Simulation summary

CCSD(T) with measured sublimation enthalpies run on reaction Ru(CH2CHCHCH2)(CO)3(g) + 11/2 O2(g) → Ru(s) + 4 CO2(g) + 3 CO(g) + 3 H2O(g) finished: reaction enthalpy at 298 K = -23.39 eV
ωB97M(2) with measured sublimation enthalpies run on the reaction Mo(N(CH3)2)4(g) + 4 H2(g) → Mo(s) + 2 N2(g) + 8 CH4(g) (remark: the same calculation in ωB97M-V missed its lab check) finished: reaction enthalpy at 298 K = -7.45 eV